{"formula": "Mo2BC", "sg": "Cmcm", "xc": "r²SCAN", "remark": "Its bands change steeply within kT of the Fermi level, as in a semimetal, so the values depend strongly on where the functional puts the bands' edges", "resistivity ρ at 300 K [micro-ohm cm]": 42}
{"formula": "orthorhombic dicalcium stannate (Ca2SnO4)", "sg": "No. 74", "xc": "r²SCAN", "electron Fröhlich coupling constant": 1.66, "binding energy of the electron polaron [meV]": 115, "m*_pol (electron) [m0]": 0.52, "Fröhlich electron-phonon coupling parameter for holes": 3.58, "polaron binding energy Ep (holes) [meV]": 257, "hole polaron effective mass [m0]": 4.2}